orthorhombic Na2MgZnB2N4 in C222, orthorhombic by PBEsol (remark: doubtful: the cell and its end members may not have kept one structure) -> E_mix (ref. NaMgBN2 and NaZnBN2, both I-4m2) 0.326 meV per atom